When a Cr interstitial (Crᵢ) in monoclinic As₂Se₃ [#12] is calculated with r2SCAN+rVV10 (remark: this charge state isn't settled), the minimum Cr–Se interatomic distance in charge state 0 is 2.44 Å.